Computed values

Task: estimate the ωB97M-V//ωB97X-D3(BJ) result for the gas-phase dissociation SiMe2(tBu)⁺ → SiMe(tBu)⁺ + CH3 (remark: not checked against measurements).
Answer: dissociation energy at 0 K 4.13 eV

Task: estimate the ωB97M-V//ωB97X-D3(BJ) result for the reaction SeO2Br⁺(g, rearranged) → SeO2(g) + Br⁺(g) (remark: not checked against measurements).
Answer: dissociation energy at 0 K 2.86 eV

Q: What does ωB97M-V//ωB97X-D3(BJ) give for the gas-phase dissociation SnEtCl⁻ → SnEt⁻ + Cl (remark: not checked against measurements)?
A: The dissociation energy at 0 K is 4.36 eV.

Task: estimate the ωB97M-V//ωB97X-D3(BJ) result for the gas-phase dissociation GeMeBr3⁻ → GeMeBr2⁻ + Br (remark: not checked against measurements).
Answer: dissociation energy at 0 K 1.85 eV

Q: What does ωB97M-V//ωB97X-D3(BJ) give for the gas-phase dissociation SiCl3I⁻ → SiCl3 + I⁻ (remark: not checked against measurements)?
A: The dissociation energy at 0 K is 1.33 eV.

Q: What does ωB97M-V//ωB97X-D3(BJ) give for the gas-phase unimolecular decomposition of the SnCl3 cation to SnCl2 + Cl⁺ (remark: not checked against measurements)?
A: The dissociation energy at 0 K is 6.16 eV.

Task: estimate the ωB97M-V//ωB97X-D3(BJ) result for the gas-phase dissociation Ni(MeCp)F⁻ → NiF + MeCp⁻ (remark: not checked against measurements; the double hybrid and the other functionals disagree).
Answer: dissociation energy at 0 K 3.05 eV

Task: estimate the ωB97M-V//ωB97X-D3(BJ) result for the gas-phase dissociation Pd(OH)2⁻ → Pd(OH) + OH⁻ (remark: not checked against measurements).
Answer: dissociation energy at 0 K 3.08 eV

Q: What does ωB97M-V//ωB97X-D3(BJ) give for the gas-phase dissociation HfCpF2⁺ → HfCpF⁺ + F (remark: not checked against measurements)?
A: The dissociation energy at 0 K is 6.53 eV.

Q: What does ωB97M-V//ωB97X-D3(BJ) give for the gas-phase dissociation CF3CH2CHF2⁻ (rearranged) → CHF2CH2⁻ (as loosely held pieces) + CF3 (parent molecule: 1,1,1,3,3-pentafluoropropane) (remark: not checked against measurements; the ion is at best metastable)?
A: The dissociation energy at 0 K is 1.99 eV.

Task: estimate the ωB97M-V//ωB97X-D3(BJ) result for the gas-phase dissociation dmae⁺ (rearranged) → (CH3)2NCH2CHO + H⁺ (parent molecule: 2-dimethylaminoethoxyl radical) (remark: not checked against measurements).
Answer: dissociation energy at 0 K 9.38 eV

Q: What does ωB97M-V//ωB97X-D3(BJ) give for the gas-phase fragmentation [CHI3]⁺ (rearranged structure) → [CHI2]⁺ + I (remark: not checked against measurements)?
A: The dissociation energy at 0 K is 0.58 eV.